Computed values

When S_As at the As core of the 30° Shockley partial dislocation in aluminum arsenide (AlAs) (F4̄3m) (Burgers vector 1/6⟨112⟩, line along ⟨110⟩, glide plane (111), core structure: glide set, with its core atoms paired along the line, one defect per 16.1 Å of line) is calculated with r2SCAN meta-GGA, the nearest-neighbour distance of S in the bulk, charge state +1 is 2.47 Å and the Löwdin charge of S in the bulk, charge state +1 is -0.24 e.
When S on Ti's site at the top of the slip by 1/3[-12-10] on (10-10) in Ti (P63/mmc) is calculated with r2SCAN meta-GGA (remark: this method probably overstates the magnetism), the nearest-neighbor distance of S on the site nearest the fault plane is 2.368 Å and the S nearest-neighbour distance far from the fault plane is 2.595 Å.